Calculated properties

Calculations on KAg₂SbBr₆ [R3] with r2SCAN+rVV10 yield an atomic volume of 31 Å³/atom.

With r2SCAN+U, we obtain for CaPu₂F₇ (calcium plutonium fluoride) [R-3m] an unsigned on-site spin magnetic moment (Pu, w/ SOC) of 4.56 μB and a spin contribution to the total magnetic moment with SOC of 10.73 μB per formula unit.

With DFT (r2SCAN), we obtain for FeCu₂Zn intermetallic [P4mm] an iron 3d occupation number per atom of 6.8, a DOS-weighted average of E − EF over occupied Fe 3d states of -2.76 eV, a copper 3d occupation number per atom of 9.8, a DOS-weighted average of E − EF over occupied Cu 3d states of -3.17 eV, a zinc 3d occupation number per atom of 10 and a DOS-weighted average of E − EF over occupied Zn 3d states of -7.74 eV.

With r2SCAN+rVV10, we obtain for C₁₃H₁₀N₂O₃ [P-1] an E_form of -0.1 eV/atom.

With DFT (r2SCAN), we obtain for MnNi₂Cu intermetallic [I-4m2] an interband part of Im ε(ω) at a photon energy of 0.5 eV of 55, an interband part of Im ε(ω) at a photon energy of 0.75 eV of 40, an interband part of Im ε(ω) at a photon energy of 1 eV of 44, an interband part of Im ε(ω) at a photon energy of 1.25 eV of 53, an interband part of Im ε(ω) at a photon energy of 1.5 eV of 42 and an interband part of Im ε(ω) at a photon energy of 2 eV of 26.

With hybrid DFT (HSE06), we obtain for Bi₆VO₈(PO₄)₂ [C2] a calculated minimum vertical gap between the valence and conduction bands of 3.67 eV and a calculated band gap with SOC of 3.49 eV.

With DFT (r2SCAN), we obtain for Mg₃Cu₈Ge (magnesium copper germanide) [R3m] a plasma frequency of 4.81 eV, an RMS Fermi velocity of 5.98 ×10⁵ m/s, an interconnect figure of merit ρλ of 13.7 ×10⁻¹⁶ Ω m², a minimum unscreened plasma frequency of 4.65 eV, a maximum plasma frequency of 5.13 eV and a resistivity × MFP along the best axis of 12.4 ×10⁻¹⁶ Ω m².

Calculations on C₈H₂₂N₈NiO₁₀ [P-1] with r2SCAN+rVV10 yield an average Bader volume per Ni atom of 8.6 Å³, an average Bader volume per C atom of 5.5 Å³, an average Bader volume per O atom of 15.0 Å³, an average Bader volume per N atom of 14.6 Å³ and an average Bader volume per H atom of 3.1 Å³.

Calculations on Cu2MnSbO4 [P-3m1] with r2SCAN+U yield a ħω_p (intraband, unscreened) of 1.41 eV, a minimum unscreened ħω_p over polarizations of 0.45 eV, a solar absorptivity of the opaque material of 74 %, a VLT (10 nm film) of 65 %, an energy width ΔE of the hyperbolic window of 0.00 eV and an interband ε2 averaged over 800–2500 nm of 4.4.

Calculations on BaLuAgTeS2 [P21/m] with r2SCAN+rVV10 yield a calculated minimum vertical gap between the valence and conduction bands of 0.21 eV and a calculated band gap with SOC of 0.14 eV.

With DFT (r2SCAN), we obtain for Y₆As₃P₂Te [C2/m] an average Bader volume per Y atom of 15.6 Å³, an average Bader volume per As atom of 33.8 Å³, an average Bader volume per P atom of 32.6 Å³ and an average Bader volume per Te atom of 37.5 Å³.

With DFT (r2SCAN), we obtain for Sc₂MgHf intermetallic [R3m] a plasma frequency of 2.28 eV, an RMS Fermi velocity of 2.15 ×10⁵ m/s, an interconnect figure of merit ρλ of 23.0 ×10⁻¹⁶ Ω m², a minimum unscreened plasma frequency of 1.14 eV, a maximum plasma frequency of 2.67 eV and a resistivity × MFP along the best axis of 17.4 ×10⁻¹⁶ Ω m².

With r2SCAN shifted to the HSE06 gap, we obtain for Sr₄GeSi [R-3m] a calculated absorption onset relative to the band gap of 0.01 eV, a direct absorption onset at α = 10 μm⁻¹ of 2.08 eV, a linear absorption coefficient (direct transitions, 589 nm) of 12 per μm and a limiting efficiency of a 0.5-micrometre-thick solar cell based on the direct absorption spectrum of 24.8 %.

With hybrid DFT (HSE06), we obtain for NaRa₂AmO₆ (sodium radium americium oxide) [Fm-3m] a calculated E_gap of 3.7 eV.

With DFT (r2SCAN), we obtain for LaPtAg intermetallic [Pnma] an absorption cross section per unit volume of a small sphere in water from 400 to 700 nm of 17 μm²/μm³ and an absorption cross section per unit volume of a small sphere in water from 700 to 1350 nm of 7.4 μm²/μm³.

Calculations on SrLa₂Se₄ (strontium lanthanum selenide) [Fd-3m] with r2SCAN+rVV10 yield a slope of Eg versus pressure of -26.6 meV/GPa, a calculated dE_g/d ln V of 1.20 eV, a calculated volume deformation potential of the minimum direct band gap of 1.03 eV and a bulk modulus (K) of 45.0 GPa.